1. bare (100) face of TiN, H2O adsorbed on a full inhibitor layer of butanal (bound by butanal → C4H7O* + ½ H2; 5.6 per nm²), simulation cell cross-section 1.78 nm²: r2SCAN+rVV10 (remark: includes a rearrangement of the surface) Δμ per cell on adsorption (positive for positive end outward) -0.01 e Å, work function change ΔΦ on adsorption 0.01 eV, ΔE_ZPE of adsorption 0.11 eV, molar entropy of adsorption (harmonic) at 250 °C and 1 bar -162 J/(mol K)
2. clean Ru(10-10), reaction MoO2Cl2 → MoO2Cl* + Cl* at a full inhibitor layer of (dimethylamino)trimethylsilane (bound by SiMe3(NMe2) → SiC5H14N* + ½ H2; 2.2 per nm²), 0.92 nm² periodic slab, gas held at 10 Pa: transition-state theory on r2SCAN+rVV10 (remark: not checked against measurements; r2SCAN+rVV10's magnetism here may be an artefact; with estimated vibrations) activation energy for reaction out of the adsorbed state from the Arrhenius equation at 400 °C 0.34 eV, base-10 logarithm of the Arrhenius A factor for reaction from the adsorbed precursor state in s⁻¹ at 400 °C 13.2, log10(k/s⁻¹) from the adsorbed state at 400 °C 10.7, log10 of the reverse rate constant in s⁻¹ at 400 °C 10.6, log10 of the forward turnover frequency in s⁻¹ at 400 °C, neglecting the reverse reaction 4.2
3. a-HfO2 slab with 6.7 surface OH per nm², HfCl4 adsorbed on a full inhibitor layer of 1,2,4-triazole (bound by triazole + OH* → C2H2N3* + H2O; 4.2 per nm²), less one molecule per cell,, simulation cell cross-section 1.19 nm²: transition-state theory on ωB97M-V//r2SCAN+rVV10 (remark: not checked against measurements; one patch of a glass that a learned potential made; the adsorbed precursor has a lower state, perhaps behind a barrier; with estimated vibrations) Arrhenius parameter E_a of molecular desorption at 250 °C 1.49 eV, log10 of the rate constant for non-dissociative desorption in s⁻¹ at 150 °C -0.3, log10 of the rate constant for non-dissociative desorption in s⁻¹ at 250 °C 3.1, log10 of the rate constant for non-dissociative desorption in s⁻¹ at 350 °C 5.4
4. clean W(110), bis(acetylacetonato)dioxomolybdenum adsorbed on a full inhibitor layer of acetylacetone (enol) (bound by Hacac → C5H7O2* + ½ H2; 2.7 per nm²), less one molecule per cell,, 1.48 nm² periodic slab, gas held at 10 Pa: transition-state theory on rev-vdW-DF2//r2SCAN+rVV10 (remark: not checked against measurements; with estimated vibrations) base-10 logarithm of the equilibrium fractional coverage of the intact adsorbate at 250 °C, without reactions 0.0